Simulation summary

| Formula | Symmetry | System | Theory | Result |
|---|---|---|---|---|
| YCrS3 (100) surface | Pnma | 2 S termination above Y, from the bulk band edges | r2SCAN meta-GGA | E_vac − E_VBM 6.1 eV |
| AgCuGa2O4 | P-6m2 | O_i, at the allowed chemical potentials that minimize its formation energy | r²SCAN with HSE06 band edges | formation energy (charge +1, Fermi level at VBM) 0.67 eV; formation energy (charge 0, Fermi level at VBM) 1.39 eV; formation energy (charge -2, Fermi level at VBM) 5.64 eV |